Simulation summary

Q: What does HSE06-D3//r2SCAN+rVV10 give for N2H4 on the chlorinated monoclinic HfO2(-111) slab, terminal Cl at 2.3 nm⁻² and bridging Cl at 6.9 nm⁻² (associative (non-dissociative) adsorption at 0.76 nm⁻²) (remark: not checked against measurements)?
A: The binding energy to the surface (negative if bound) is -0.72 eV.

Task: estimate the DFT-r2SCAN result for interstitial oxygen in monoclinic zirconium(IV) oxide (space group P21/c) (charge +2, atom: Zr with 8 O at 2.05 to 2.29 Å, 2.3 Å from the defect).
Answer: ground-state Bader charge of Zr 2.63 e and Zr Bader charge variation ΔQ with respect to the perfect lattice -0.03 e

Q: What does ωB97M-V//ωB97X-D3(BJ) give for gaseous TaCl4(NHtBu) (name: (tert-butylamido)tetrachlorotantalum)?
A: The N 2p character of the vertically ionized orbital is 55 %, the Cl 3p character of the vertically ionized orbital is 22 %, the C 2p character of the vertically ionized orbital is 12 %, the Ta 5d character of the vertically ionized orbital is 6 % and the r_rms of the orbital vacated on vertical ionisation is 2.0 Å.

Task: estimate the r2SCAN ΔSCF result for a Zn atom (neighbours O at 1.92, 1.99, 2.02 and 2.09 Å; nearest metal Ga at 2.84 Å) in amorphous InGaZnO4 of low density (5.53 g/cm³) (defect-free, quenched sample 3) (remark: not checked against measurements; a learned potential made the glass).
Answer: Zn 2p core-level binding energy shift relative to the Zn average in the defect-free film 0.04 eV

Task: estimate the ωB97X-D3(BJ) result for the initial complex formed between Co(CO)2(NO) and HCl in the gas phase before the oxidative-addition step that yields CoHCl(CO)2(NO) (2S+1 = 1) (remark: spin-contaminated).
Answer: interatomic distance R(Cl-H) for the bond cleaved during the reaction 1.29 Å, Mayer bond order for the chlorine–hydrogen bond that undergoes cleavage in the reaction 0.95, separation of the cobalt and chlorine atoms between which the reaction forms a bond 2.61 Å, Mayer bond order (MBO) of the Co–Cl bond created during the reaction 0.24, separation of the cobalt and hydrogen atoms between which the reaction forms a bond 2.76 Å and Mayer bond order (MBO) of the Co–H bond created during the reaction 0.00

Task: estimate the scalar-relativistic MP2 result for a pair of neutral Be and La atoms in vacuum (lowest state found, referenced to the free atoms) (remark: not checked against measurements).
Answer: energy relative to the separated atoms at R = 0.4 Å 905.1 eV, energy relative to the separated atoms at R = 0.45 Å 674.4 eV, energy relative to the separated atoms at R = 0.6 Å 299.0 eV, energy relative to the separated atoms at R = 0.7 Å 183.0 eV, energy relative to the separated atoms at R = 0.8 Å 118.2 eV and energy relative to the separated atoms at R = 0.9 Å 79.46 eV

Task: estimate the DFT-r2SCAN result for a near-interface O vacancy with 2 N substituted for 2 O beside it, for amorphous HfO2 on amorphous In2O3 (2.4 Å from interface 1 on the amorphous In2O3 side) (remark: one site in one model; a lower structure may be missing; not checked against measurements).
Answer: passivation reaction energy, atom exchange with N2 and O2 molecules, negative for an exothermic reaction, with the Fermi level at mid-gap of amorphous In2O3 8.89 eV

Q: What does DFT-HSE06 give for an oxygen–hafnium divacancy in ordered Hf0.5Zr0.5O2 (space group Pc) (polar orthorhombic phase, Hf and Zr in alternate (001) planes, charge -3, spin 1/2, on the O site with 2 Hf and 1 Zr at a mean 2.11 Å, about C1 symmetry, nucleus: O with 2 Hf at 2.11 to 2.24 Å and 2 Zr at 2.13 to 2.28 Å, 2.28 Å from the atom with the most spin)?
A: The ¹⁷O hyperfine coupling (Axx + Ayy + Azz)/3 is -16.6 MHz, the ¹⁷O axial hyperfine parameter b with A∥ = a + 2b is -1.60 MHz, the e²qQ/h for ¹⁷O is -1.18 MHz, the quadrupole asymmetry parameter is 0.19, the local spin population from Voronoi analysis is 0.015 electrons and the spin-up minus spin-down s occupation in the atom's PAW sphere is 0.002 electrons.

Task: estimate the rev-vdW-DF2 result for an individual Si adatom on the TiN(111) slab whose next-layer N sites are saturated with adsorbed NH (remark: not checked against measurements; an idealized termination).
Answer: atomic adsorption energy with respect to the isolated atom (negative means binding) -4.543 eV

Task: estimate the r2SCAN-D4//PBE0-D3(BJ) result for the gas-phase reaction BCl2(OiPr) → BHCl2 + Me2CO (remark: not checked against measurements).
Answer: ΔH_298K for the reaction 188.0 kJ mol⁻¹

Q: What does RPBE//r2SCAN+rVV10 give for the etch step (*Ge)(*GeH)(*Si)SiH + HF(g) → (*Ge)(*GeH)(*Si)SiF + H2(g) (HF replacing H) on (100)-(2×1) Si0.5Ge0.5 with one H on each dimer atom (bonded neighbors of one Si in the initial state: H (1.49 Å), Si (2.36 Å), Ge (2.40 Å), Ge (2.45 Å), lateral cell area 1.22 nm²) (remark: not checked against measurements; one random arrangement of the alloy)?
A: The reactant adsorption energy before reaction (negative means binding) is 0.04 eV, the overall reaction energy, separated reactants to separated products is -0.87 eV, the ΔE from separated reactants to adsorbed products, prior to desorption is -0.84 eV and the desorption energy (E_des) of the gas-phase product is -0.03 eV.

Q: What does r2SCAN + Boltzmann transport with a constant mean free path give for ZrTi2Ni9 (space group R-3m) (cell and coordinates from the r²SCAN meta-GGA) (remark: this method missed its lab check; the mean Hall coefficient's sign depends on the scattering that is assumed; the bands' parts of the mean Hall coefficient nearly cancel, so unequal scattering could change even its sign; so anisotropic that a polycrystal's value can lie far from the mean)?
A: The ordinary RH (B ∥ a, B → 0, 295 K) is -15.7 ×10⁻¹⁰ m³/C, the ordinary weak-field Hall coefficient at 295 K with the field along the c axis (negative for electron-like carriers) is 21.9 ×10⁻¹⁰ m³/C and the ordinary Hall coefficient R0 in the weak-field limit at 295 K, averaged over directions (negative for electron-like carriers) is -3.15 ×10⁻¹⁰ m³/C.

Q: What does rev-vdW-DF2 give for Cu(111) with adsorbed CHCHCHCO (remark: this method missed its lab check)?
A: The energy of formation from CH4(g), H2O(g) and H2(g) is 6.38 eV.

Task: estimate the r2SCAN with semicore states result for an O atom (bonded to 4 In at 2.14 to 2.25 Å) in amorphous-phase In2O3 (no defects, quench #4) (remark: such values missed their lab check; a learned potential made the glass).
Answer: ¹⁷O quadrupole coupling constant (C_Q) 2.57 MHz

Task: estimate the optB88-vdW//rev-vdW-DF2 result for the surface reaction SiI(ads) + H(ads) → HI(ads) + Si(ads) on Ni-terminated δ-Ni2Si(100) (lattice parameters b < a < c) (remark: the same calculation in rev-vdW-DF2 missed its lab check; a bond is so stretched that an adsorbate may be little more than its pieces; a lower path, on which other bonds change too, may exist).
Answer: activation barrier from reactants adsorbed at infinite separation 1.16 eV

Task: estimate the B3LYP-D4/C-PCM with no outer waters result for aqueous [SnF(OH)5]²⁻ (octahedral, singlet).
Answer: highest ν_harm 3803 cm^-1

Task: estimate the RPBE ΔSCF on r2SCAN+rVV10 geometries result for an N atom (bonded to 2 C and Hf; one of 3 alike) of gaseous (cyclopentadienyl)tris(dimethylamido)hafnium (HfCp(NMe2)3) (isolated, in vacuum) (remark: its lab check passed, but lacked some of these elements).
Answer: N 1s ionization potential (IP, relative to vacuum, aligned to one experimental line) 402.89 eV and N 1s CLS relative to N coordinated to 3 H in an isolated NH3 molecule -2.63 eV

Q: What does PBE0-D3(BJ)//ωB97X-D3(BJ) give for the gas-phase dissociative ionization e⁻ + Ta(OEt)2 → Ta(OEt) + OEt⁺ (rearranged) + 2 e⁻ (remark: not checked against measurements; a ground state's spin is unsure)?
A: The 0 K thermochemical threshold energy is 11.62 eV.

Q: What does DFT-HSE06 give for chlorine at an interstitial site adjacent to antimony on a lattice site in diamond cubic elemental silicon (space group Fd-3m) (overall spin moment 0 μB when the defect charge is +2, 1 μB when it is +1) (remark: one charge is never the lowest (negative U); the pair isn't bound at some charges; such values missed their lab check)?
A: The Franck–Condon relaxation energy in charge state +2 after a vertical transition from charge state +1 is 0.30 eV, the Huang–Rhys factor on the q = +2 potential energy surface, starting from the q = +1 structure is 12, the effective phonon energy at charge +2, +2/+1 configuration coordinate is 25 meV, the effective phonon energy at charge +1, +2/+1 configuration coordinate is 16 meV and the free-to-bound emission linewidth at 0 K (hole capture in charge state +1) is 0.20 eV.

Q: What does r2SCAN-D4//ωB97X-D3(BJ) give for the gas-phase electron-impact dissociative ionization e + FeBr(CO)3 → Fe(CO)3⁺ + Br + 2e (remark: not checked against measurements; a ground state's spin is unsure)?
A: The 0 K thermochemical threshold energy is 10.83 eV.

Q: What does DD-r2SCAN give for molybdenum incorporated on the gallium sublattice in beta-gallium sesquioxide (space group C2/m) (most favourable atomic arrangement for each defect charge) (remark: its two charges lie on unlike sites or axes; not checked against measurements)?
A: The (2+/3+) triple donor level above the valence band is 1.75 eV, the pressure coefficient of ε(+3/+2) − EV is -21 meV/GPa and the rate of change with pressure of EC − ET for the (+3/+2) level is 66 meV/GPa.

Task: estimate the r2SCAN+rVV10 result for GaSe monolayer, free-standing, with one top-side Se point vacancy and one Ni atom (remark: not checked against measurements; a trap on the path costs more to leave; from below, a trap on the path costs more to leave).
Answer: Ea for penetration of the sheet from above, from the landing site 1.45 eV and energy barrier for penetration through the sheet from below, measured from the landing site 0.24 eV

Q: What does HSE06 on r2SCAN+rVV10 geometries give for the rutile phase of TiO2 (epitaxial (101) film, +2% in-plane biaxial strain, P1 symmetry) (remark: not checked against measurements; its symmetry isn't settled)?
A: The calculated E_gap is 3.5 eV.

Q: What does r2SCAN+rVV10//rev-vdW-DF2 give for CoAl(110) slab with Al/Co termination carrying adsorbed Al(CH3CH(CH2)CH3)3 (remark: the same calculation in rev-vdW-DF2 missed its lab check on binding energies; some starts fell apart, so it may be short-lived; the slab's lower magnetic state isn't used)?
A: The harmonic Gibbs free energy of adsorption at 10 Pa and 200 °C is -0.71 eV, the harmonic Gibbs free energy of adsorption at 10 Pa and 300 °C is -0.40 eV and the harmonic Gibbs free energy of adsorption at 10 Pa and 400 °C is -0.09 eV.

Task: estimate the DFT-HSE06 result for aluminum at an interstitial site in hexagonal indium mononitride.
Answer: shortest Al–N separation, defect charge +3 1.87 Å

Task: estimate the PBE0-D3(BJ)//ωB97X-D3(BJ) result for gaseous RuO2Br (name: bromodioxoruthenium) (remark: not checked against measurements; a ground state's spin is unsure).
Answer: adiabatic ionization energy 10.18 eV

Task: estimate the transition-state theory on r2SCAN+rVV10 result for the reaction MoO2Cl2 → MoO2Cl* + Cl* at a full inhibitor layer of (diethylamino)trimethylsilane (bound by SiMe3(NEt2) → C4H10N* + SiC3H9*; 1.3 per nm²), less one molecule per cell, on bare Mo(110) surface (1.54 nm² periodic slab, gas held at 10 Pa) (remark: not checked against measurements; an upper limit; with estimated vibrations).
Answer: log10 γ (γ = reaction probability per collision) at 400 °C 0.0

Task: estimate the PBEsol ΔSCF on r2SCAN geometries result for a Ta atom (bonded to 6 N at 2.20 to 2.28 Å; 4.4 Å into the electrode from the electrode's outer plane) in a stack of amorphous HfO2 between TaN(001) electrodes with 4.8 more O per nm² (remark: atoms' shifts narrowly missed their lab check; one small model of the interface; the stack has a lower, rebuilt form).
Answer: Ta 4f core-level shift relative to the free TaF5 molecule (solid BE from EF, molecular BE from E_vac) -11.40 eV, Ta 4f core-level shift (CLS) with respect to the mean line inside the electrode -0.01 eV, initial-state (IS) term of the Ta 4f core-level shift (CLS) with the mean line inside the electrode set to zero -0.01 eV and final-state contribution to the Ta 4f core-level shift relative to the mean line inside the electrode 0.00 eV

Task: estimate the DFT-r2SCAN result for tantalum incorporated on the silicon sublattice in beta-trisilicon tetranitride (charge state +1).
Answer: on-site force constant of Ta along the softest direction 36.6 eV/Å², intermediate principal on-site spring constant k_mid of tantalum 44.5 eV/Å² and largest eigenvalue of the on-site force-constant matrix of Ta 53.0 eV/Å²

Task: estimate the r2SCAN ΔSCF result for an O atom (neighbours Ga at 1.94 Å (which has 4 O), Ga at 1.94 Å (4 O), Zn at 2.11 Å (4 O), In at 2.24 Å (5 O); 3.72 Å from the defect) at an O vacancy (charge +2; the missing O was bonded to 2 In, 1 Ga and 1 Zn; nearest metals Ga at 2.1 Å, In at 2.3 Å, Zn at 2.5 Å, In at 2.7 Å and Ga at 3.6 Å) in a-In–Ga–Zn–O with cation ratio In:Ga:Zn = 1:3:2 (remark: not checked against measurements; a learned potential made the glass; includes a lasting rearrangement of the glass; without the cell's charged background, about 0.2 eV higher per unit of positive charge).
Answer: O 1s core-level binding energy shift relative to the O average in the defect-free film 0.82 eV

Q: What does PBEsol ΔSCF on r2SCAN+rVV10 geometries give for a Cl atom (in Cl2Si; bonded to Si) of reacted Si2Cl6 (split into ClSi (on W), Cl2Si (on W) and 3 × Cl (on W)) on bare W(110) (coverage 0.88 per nm²) (remark: not checked against measurements; other products may be lower)?
A: The ΔBE(Cl 2p3/2) vs. Cl bonded to Si in Si2Cl6(g) (adsorbate-free surface work function Φ added) is -2.59 eV.

Task: estimate the LAK on r2SCAN geometries result for an In atom (bonded to 5 O; to 4 O without the defect; 3.95 Å from the defect) at an O vacancy (charge +2; the missing O was bonded to 4 In; nearest metals In at 2.1 Å, In at 2.2 Å, In at 2.4 Å, In at 2.8 Å and In at 3.6 Å) in amorphous In-Zn mixed oxide with a molar In-to-Zn ratio of 5:1 (remark: such values missed their lab check, which had only other elements; a learned potential made the glass; the sign means little, as η is near 1).
Answer: ¹¹⁵In quadrupolar coupling constant C_Q 132 MHz